1. PtIn6Ga2O8 (space group Fm-3m): GW (G0W0 from r2SCAN) computed band gap 1.78 eV
2. La5Ag4In (space group P4/mmm): r²SCAN absorption of a small sphere in water (400 to 700 nm) 24 μm²/μm³, absorption of a small sphere in water (700 to 1350 nm) 6.6 μm²/μm³
3. Sc3InGa2 (space group P4/mmm): r²SCAN electrons per atom (filled shells, Ga 4s) 1.2, band centre from the Fermi level (filled shells, Ga 4s) -6.61 eV, electrons per atom (filled shells, Ga 4p) 2.4, band centre from the Fermi level (filled shells, Ga 4p) -2.57 eV
4. CsRb2ScCl6 (space group P21/c): r2SCAN+rVV10 distance to the next valence band 0.00 eV
5. Fe6IrPt (space group P4/mmm): r²SCAN net magnetic moment 2.37 μB per atom
6. FrBiSe2 (space group R-3m): r2SCAN+rVV10 mean Bader basin volume (Fr) 41.1 Å³, mean Bader basin volume (Bi) 24.4 Å³, mean Bader basin volume (Se) 35.9 Å³
7. NdAg2Ge2 (space group I4/mmm): r²SCAN nearest neighbours (Ge–Ge) 2.43 Å, nearest neighbours (Ag–Ge) 2.64 Å, nearest neighbours (Nd–Ge) 3.26 Å
8. Sr3Au8 (space group Immm): r²SCAN states at the Fermi level 0.29 per eV per atom